DFT results

## HfGe [Cmcm], (010) surface
DFT-r2SCAN results
surface energy σ: 1.1 J/m^2

## In14Ge6SeS28(100) surface [#2]
DFT-r2SCAN results
remark: perhaps lowered by a distortion
surface energy σ: 0.2 J/m^2

## Sc17Mo3TcO35F [P1], (001) surface
DFT-r2SCAN results
remark: may be polar
surface energy σ: 0.9 J/m^2

## TaRe2(116) surface [#139]
DFT-r2SCAN results
surface energy σ: 3.2 J/m^2

## La3Pd3Bi4(211) surface [#220]
r²SCAN+rVV10 results
surface energy σ: 1.0 J/m^2

## CrZr6Br12(0001) surface [#148], nonmagnetic calculation
DFT-r2SCAN results
surface energy σ: 0.1 J/m^2

## CoIr2(0001) surface [#194]
DFT-r2SCAN results
surface energy σ: 1.9 J/m^2

## Sc2CoGa(311) surface [#225]
DFT-r2SCAN results
surface energy σ: 1.9 J/m^2

## GaAlO3(10-14) surface [#161]
DFT-r2SCAN results
remark: may be polar
surface energy σ: 2.0 J/m^2

## Cs2CdTe2(120) surface [#72]
r²SCAN+rVV10 results
surface energy σ: 0.2 J/m^2

## NaSiSe2 [P2/c], (100) surface
r²SCAN+rVV10 results
surface energy σ: 0.3 J/m^2

## BaReO3(10-11) surface [#194]
DFT-r2SCAN results
remark: may be polar
surface energy σ: 1.2 J/m^2

## ordered Cd0.5Zn0.5Te(102) surface [#122]
DFT-r2SCAN results
surface energy σ: 0.3 J/m^2

## MoCd7As16(101) surface [#23]
r²SCAN+rVV10 results
surface energy σ: 0.6 J/m^2

## Ga2Ti2O7(001) surface [#14]
DFT-r2SCAN results
surface energy σ: 0.8 J/m^2

## NiPd3Si4(110) surface [#26], nonmagnetic calculation
DFT-r2SCAN results
surface energy σ: 1.4 J/m^2

## Cu3Si2(20-25) surface [#166]
DFT-r2SCAN results
surface energy σ: 1.0 J/m^2

## KBa6SrBi3Te3(01-12) surface [#146]
r²SCAN+rVV10 results
remark: may be polar
surface energy σ: 0.6 J/m^2

## TaMo2O8 [Cm], (201) surface
r²SCAN+U+rVV10 results
surface energy σ: 0.8 J/m^2

## CuHg2BS4(100) surface [#82]
DFT-r2SCAN results
surface energy σ: 0.3 J/m^2

## R-diniobium pentoxide(311) surface
r²SCAN+rVV10 results
surface energy σ: 0.8 J/m^2

## InGa2Sb3(33-1) surface [#9]
r²SCAN+rVV10 results
surface energy σ: 0.6 J/m^2

## Ni3IrAs4S4(001) surface [#1], nonmagnetic calculation
DFT-r2SCAN results
surface energy σ: 0.6 J/m^2

## OsPt3Si2(112) surface [#115]
DFT-r2SCAN results
surface energy σ: 2.0 J/m^2